DFT results

Q: What does PBE give for a (010) slab of IrPtSi2 [Pmc21, no. 26] (12.2 Å film) (remark: doubtful)?
A: The electronic density of states near the Fermi level (within about 0.2 eV) is 0.210 states/eV per atom.

Q: What does PBE+D3(BJ) give for a (100) slab of Ga2AlAs3 [Imm2, no. 44] (6.0 Å film)?
A: The electron affinity is 4.78 eV.

Task: estimate the PBEsol result for a neutral Cu interstitial in In5AlN6 [R3, no. 146] (24-atom cell, from the pure elements).
Answer: formation energy E_f 3.04 eV

Task: estimate the PBEsol result for a neutral Nb-on-Al antisite defect in NbRu2Al [Fm-3m, no. 225] (32-atom cell) (remark: doubtful).
Answer: electronic density of states near the Fermi level (within about 0.4 eV) 0.259 states/eV per atom

Q: What does HSEsol give for Ge2SiN4 [Pm]?
A: The computed largest Eg near the Fermi energy is 4.413 eV and the computed highest occupied to lowest unoccupied eigenvalue gap is 4.413 eV.

Task: estimate the rev-vdW-DF2 result for ordered Sn0.5Ge0.5Se0.5Te0.5 [R3m, no. 160] (remark: without LO-TO splitting).
Answer: maximum zone-center phonon frequency (no LO-TO splitting) 168 1/cm

Q: What does PBEsol give for a (010) slab of MgV2O6 [C2/m, no. 12] (6.9 Å film)?
A: The surface energy γ is 0.50 J/m2.

Task: estimate the PBE result for the (110) surface of SnS2 [I-42d] (6.5 Å film).
Answer: IP 6.56 eV
As measured, SnS2 (P-3m1) has an ionisation energy of 6.44 eV (single crystal, 300 K, slight surface contamination, possible band bending, XPS).

Task: estimate the GFN1-xTB (tight binding) result for TaSi4C5 [R3m, no. 160].
Answer: electronic density of states near the Fermi level (within about 0.4 eV) 0.266 states/eV per atom

Q: What does PBEsol give for a neutral Mg-on-Te antisite defect in ordered Mg0.5Hg0.5Se0.5Te0.5 [R3m, no. 160] (28-atom cell) (remark: doubtful)?
A: The net spin magnetic moment per cell is 0.050 μ_B.

Task: estimate the HSE06@PBE result for a (010) film of InAl2P3 (about 12 Å thick ({110} on the underlying cubic axes), with As for the outermost P).
Answer: computed min. direct gap 2.405 eV

Task: estimate the LDA result for MgSnGeO5 [Amm2] (remark: doubtful: it includes the strain energy of another functional's geometry).
Answer: E_f -2.25 eV per atom

Q: What does MACE-MPA-0 (machine-learned potential) give for a (11-20) slab of Nb2CN [R-3m, no. 166] (4.7 Å film)?
A: The surface energy γ is 2.46 J/m2.

Q: What does PBEsol+D3 give for BiSb3SeSTe4 [Cm, no. 8] (remark: doubtful: it includes the strain energy of another functional's geometry)?
A: The energy of mixing ΔE_mix (reference states: BiSb3Se2Te4 and BiSb3S2Te4, both in space group P1) is 4.022 meV atom⁻¹.

Task: estimate the PBEsol result for TaWGe2Si2 [C2/m, no. 12].
Answer: electronic density of states near the Fermi level (within about 0.2 eV) 0.267 states/eV per atom

Q: What does LDA give for a (10-10) slab of Re3Co [P63/mmc, no. 194] (4.6 Å film)?
A: The average nearest-neighbour interatomic distance is 2.521 angstrom, the film thickness (nucleus to nucleus) is 2.740 angstrom and the min. internuclear distance is 2.512 angstrom.